DFT results

Re$_{3}$TaS$_{4}$Te$_{4}$ [No. 160] | r²SCAN | DOS within ~0.4 eV of E$_{F}$ 0.387 states/eV per atom
MoZrNb$_{2}$O$_{8}$ [No. 25], +3% strain applied along the [010] axis | r2SCAN+rVV10 (remark: doubtful) | DOS within ~0.4 eV of E$_{F}$ 0.840 states/eV per atom
ordered Zr$_{0.25}$Ti$_{1.75}$N [No. 8], under biaxial strain of +1% in the (001) plane | PW91 | DOS within ~0.4 eV of E$_{F}$ 0.550 states/eV per atom | strain-induced change in total energy 2.547 meV per atom | ⟨σ$_{∥}$⟩ (tension positive) 3.154 GPa
ordered In$_{1.5}$Al$_{0.5}$BN$_{3}$ [No. 8] | LDA | DOS within ~0.4 eV of E$_{F}$ 0.079 states/eV per atom
GeGaSb$_{3}$Te$_{7}$ [No. 156] | LDA | DOS within ~0.4 eV of E$_{F}$ 0.288 states/eV per atom
Ru$_{2}$PS$_{2}$Br [No. 4], under biaxial strain of +1.5% in the (001) plane | PBE (remark: doubtful: the average over energy may be far from the value at the Fermi level itself, and can even change the other way) | DOS within ~0.4 eV of E$_{F}$ 0.222 states/eV per atom
V$_{6}$O$_{7}$F$_{5}$ [No. 38], Amm2 ordering, 60% unlike pairs | PBEsol | DOS within ~0.4 eV of E$_{F}$ 0.516 states/eV per atom | spin polarisation in the vicinity of the Fermi level 94.39 % | largest local spin magnetic moment μ$_{spin}$ 1.567 Bohr magnetons | configurational energy relative to the ordered Amm2 structure containing 62% unlike pairs 0.000 meV per atom
Nb$_{2}$ZrPb$_{3}$O$_{9}$ [No. 99], uniaxial [001] strain of +1.6%, laterally clamped | r²SCAN | DOS within ~0.4 eV of E$_{F}$ 0.288 states/eV per atom | strain-induced change in total energy 2.794 meV per atom | longitudinal stress in uniaxial tension (+) or compression (−) 3.843 GPa
MoVSe$_{4}$ [No. 11], cell parameters taken from WMoSe$_{4}$ | PBE | DOS within ~0.4 eV of E$_{F}$ 0.433 states/eV per atom | spin polarisation in the vicinity of the Fermi level 16.29 % | largest local spin magnetic moment μ$_{spin}$ 1.131 Bohr magnetons
Fe3CoPd4Ni4 [Pmm2] | PBE | DOS within ~0.4 eV of E$_{F}$ 0.845 states/eV per atom | spin polarisation in the vicinity of the Fermi level -61.15 % | largest local spin magnetic moment μ$_{spin}$ 3.076 Bohr magnetons
NbSSe [P-3m1], P-3m1 order with 10% unlike pairs | LDA (remark: doubtful) | DOS within ~0.4 eV of E$_{F}$ 0.690 states/eV per atom
W$_{3}$SnS$_{7}$Se [No. 156] | LDA | DOS within ~0.4 eV of E$_{F}$ 0.090 states/eV per atom